Calculated properties

At the r2SCAN level, a Si vacancy near the interface of SiO2 on 4H-SiC(11-20) (on the 4H-SiC side, 3.8 Å from interface 2, site with 4 C nearest neighbors) (remark: one site in one model; the defect moves or rebonds away from this site; the same calculation in HSE06 missed its lab check) shows a defect effective U parameter centered on charge state +1 of 0.76 eV, a defect effective U parameter centered on charge state 0 of -0.44 eV and a defect effective U parameter centered on charge state -1 of 0.71 eV.
At the r2SCAN level, interstitial O in amorphous InGaZnO4 (cooled at 3 K/ps) (at a site where it rests at charge 0 as a peroxide ion, with O bonded to Zn at 2.08 Å, Ga at 2.20 Å, Zn at 2.21 Å, and O bonded to Ga at 1.93 Å, In at 2.20 Å) (remark: a learned potential made the glass; not checked against measurements, and a related check on crystals missed; a single hole may be bound too weakly; one site in one model) shows a correlation energy U of 0.30 eV.